Simulation summary

Calculations on MoRu$_2$Ir$_2$Al$_4$ (space group #156) (+1.5% uniaxial strain along [0001]) with CHGNet 0.3.0 (machine-learned potential) yield a volume of 17 Å³ per atom.